Simulation summary

With DFT (r2SCAN), we obtain for Na2CdSiO4 (space group Pc) a G of 27 GPa and a Young's modulus of elasticity of 72 GPa.
With r2SCAN+U, we obtain for PbTi2O5 (space group Pmmn, #59) a calculated bandgap of 2.93 eV.
With DFT (r2SCAN), we obtain for the (001) surface of ThNi2In (space group Pmma) an Ead (intact H2O, r2SCAN) of -0.69 eV.
Calculations on Zr8O3N2 (space group R-3m, #166) with DFT (r2SCAN) yield a density of 6.98 g/cm³, an energy relative to competing phases of 160 meV atom⁻¹, a cohesion energy of 6.72 eV per atom and a total DOS at the Fermi energy of 0.43 per eV per atom.